Task: estimate the RPBE//r2SCAN+rVV10 result for the reaction O-H* + O-WF5* → (O)2WF4* + HF (later ligand exchange; following O-H* + WF6 → O-WF5* + HF; the grafted W is bonded to one O of the surface) on alpha-cristobalite SiO2 (101) surface, single silanol coverage 4.9 /nm² (1.63 nm² cell) (remark: r2SCAN+rVV10 missed its lab check on barriers).
Answer: energy barrier 1.87 eV and reverse barrier from the adsorbed products 0.40 eV

Q: What does RPBE//rev-vdW-DF2 give for the reaction RuO4* → RuO3* + O* on Ru(10-15) precovered with 14.8 H per nm² (1.35 nm² cell) (remark: the layer rearranges into a higher form than its reference, and a lower one may exist; the layer has a lower arrangement that the search missed; further bonds break past the saddle)?
A: The transition-state energy relative to the adsorbed reactant is 0.20 eV.

Q: What does rev-vdW-DF2 give for an ordered monolayer of the alkyne C10H18 (R-C≡CH → RCC* + ½ H2, R = octyl) on bare Ag(111) (remark: this kind of calculation missed its lab check)?
A: The SAM packing density with the lowest energy per adsorbate (3.97 vs 4.63 vs 5.56) is 5.56 molecules/nm².

Q: What does r2SCAN give for a knocked-on tungsten atom in S2 W1 (2H polytype, bonded to 6 S, 150-atom cell at 0 K, at r2SCAN+rVV10's lattice, kicked along [-0.32 1 -0.68 -0.47], 16° from pointing at a bonded neighbour, on a line that passes 0.7 Å from the S atom 2.3 Å ahead, one trajectory after a recoil of 18.8 eV) (remark: not checked against measurements)?
A: The stored defect energy after relaxation is 9.55 eV.